Pd5Ag4 (space group I4/mmm), (1 0 0) surface plane, film thickness 8.4 Å / PBEsol / N(E) within ~0.2 eV of EF: 0.832 states/eV per atom
YbCuSb (space group Cmc21), Sn at the Sb position, 1 of 8 replaced / r²SCAN / N(E) within ~0.4 eV of EF: 0.143 states/eV per atom
ZrCoCu2 (space group Fmmm) / SevenNet-l3i5 (machine-learned potential) / B0: 150 GPa
Ti4GaN2 (space group Cmcm), O at the N position, O doping level: 25% / HSE06 / N(E) within ~0.4 eV of EF: 0.348 states/eV per atom
ZrSn4S7Se3 (space group P3m1), As at the Se position (site 1 of 3), 1 of 9 replaced / r2SCAN+D3(BJ) (remark: doubtful: the moment doesn't fit the electron count, so bands are partly filled on this k-mesh) / calculated maximum bandgap in the neighbourhood of the Fermi energy: 0.237 eV / calculated HOMO-LUMO gap: 0.000 eV
Bi2Sb2Se3Te3 (space group P2/m) / HISS+SOC (remark: doubtful: the gap is so narrow that the bands may be crossed or inverted) / calculated Eg (direct): 0.151 eV
Ba2Sr2PbTe5 (space group Amm2) / PET-MAD-S 1.6 (machine-learned potential) / ω_max(Γ) of the simulation cell: 138.4 1/cm / formation energy referenced to the I4/mmm phases of Sr4PbTe5 and Ba4PbTe5: 14.79 meV per atom
Al5As2Sb3 (space group R3m) / HSE06 / calculated electronic band gap: 1.28 eV